Calculated properties

wurtzite AlN (space group P63mc), phosphorus at the aluminum position (PAl), charge +1, spin 1/2, about Cs symmetry, nucleus: Al with 4 N at 1.87 to 1.98 Å, 2.86 Å from the atom with the most spin, mean of 2 alike by HSE06 hybrid DFT (remark: this charge is never the stable one; the isotropic part lacks core polarization) -> principal ²⁷Al hyperfine coupling of smallest magnitude -3.45 MHz, principal ²⁷Al hyperfine coupling of second-largest magnitude -11.7 MHz, largest-magnitude principal component of A(²⁷Al) -11.8 MHz
alpha-Al2O3 (space group R-3c), Cu on Al's site, charge +1, spin 1/2, about C1 symmetry, nucleus: Al with 6 O at 1.84 to 1.96 Å, 2.81 Å from the atom with the most spin by HSE06 hybrid DFT (remark: the isotropic part lacks core polarization) -> principal ²⁷Al hyperfine coupling of smallest magnitude -6.52 MHz, principal ²⁷Al hyperfine coupling of second-largest magnitude -7.65 MHz, largest-magnitude principal component of A(²⁷Al) -8.58 MHz
wurtzite GaN, vacancy–aluminum defect pair (VGa–AlGa), charge -2, spin 1/2, about C1 symmetry, nucleus: Al with 4 N at 1.80 to 1.92 Å, part of the defect, 3.88 Å from the atom with the most spin by HSE06 hybrid DFT (remark: the isotropic part lacks core polarization) -> principal ²⁷Al hyperfine coupling of smallest magnitude -0.36 MHz, principal ²⁷Al hyperfine coupling of second-largest magnitude -1.26 MHz, largest-magnitude principal component of A(²⁷Al) -1.31 MHz
diamond cubic Si, oxygen–aluminum defect pair (O_i–Al_Si), charge 0, spin 1/2, about Cs symmetry, nucleus: Al with 1 O at 1.69 Å and 3 Si at 2.39 to 2.55 Å, part of the defect, 2.55 Å from the atom with the most spin by HSE06 hybrid DFT (remark: this charge is never the stable one; probably depends on the cell's size; sensitive to the k-mesh; the isotropic part lacks core polarization) -> principal ²⁷Al hyperfine coupling of smallest magnitude 20.3 MHz, principal ²⁷Al hyperfine coupling of second-largest magnitude -32.1 MHz, largest-magnitude principal component of A(²⁷Al) -33.1 MHz
α-quartz SiO2, fluorine–aluminum defect pair (F_i–Al_Si), charge -1, spin 1/2, about C1 symmetry, nucleus: Al with 4 O at 1.70 to 1.83 Å, part of the defect, 1.83 Å from the atom with the most spin by HSE06 hybrid DFT (remark: the isotropic part lacks core polarization) -> principal ²⁷Al hyperfine coupling of smallest magnitude -5.47 MHz, principal ²⁷Al hyperfine coupling of second-largest magnitude -10.6 MHz, largest-magnitude principal component of A(²⁷Al) -11.0 MHz
monoclinic HfO2, fluorine–aluminum defect pair (FO–AlHf), charge +1, spin 1/2, on the O site with 3 Hf at a mean 2.08 Å, about C1 symmetry, nucleus: Al with 5 O at 1.84 to 2.00 Å, part of the defect, 2.91 Å from the atom with the most spin by HSE06 hybrid DFT (remark: a lower, rearranged state exists; the isotropic part lacks core polarization) -> principal ²⁷Al hyperfine coupling of smallest magnitude -4.47 MHz, principal ²⁷Al hyperfine coupling of second-largest magnitude -5.51 MHz, largest-magnitude principal component of A(²⁷Al) -5.98 MHz
zircon-type HfSiO4, aluminum at the silicon position (AlSi), charge +1, spin 1, about C2 symmetry, nucleus: Al with 4 O at 1.68 to 1.79 Å, part of the defect, 1.79 Å from the atom with the most spin by HSE06 hybrid DFT (remark: a lower, rearranged state exists; the isotropic part lacks core polarization) -> principal ²⁷Al hyperfine coupling of smallest magnitude -20.7 MHz, principal ²⁷Al hyperfine coupling of second-largest magnitude -22.5 MHz, largest-magnitude principal component of A(²⁷Al) -23.8 MHz
wurtzite ZnO (space group P63mc), Al on Zn's site next to a vacancy of Zn, charge 0, spin 1/2, about C1 symmetry, nucleus: Al with 4 O at 1.73 to 1.80 Å, part of the defect, 5.26 Å from the atom with the most spin by HSE06 hybrid DFT (remark: the isotropic part lacks core polarization) -> principal ²⁷Al hyperfine coupling of smallest magnitude 0.10 MHz, principal ²⁷Al hyperfine coupling of second-largest magnitude -0.29 MHz, largest-magnitude principal component of A(²⁷Al) -0.32 MHz